{"compound": "the reaction CH2CH* → CH2* + CH* on Ru(10-15)", "method": "rev-vdW-DF2", "stretched C–C distance of the dissociating bond in the transition state [Å]": 2.05, "TS imaginary mode frequency with a frozen slab (absolute value) [cm-1]": 374, "net charge on the adsorbate at the saddle point (Bader partitioning) [e]": -0.61, "ZPE(TS) − ZPE(reactant state) [eV]": 0.02}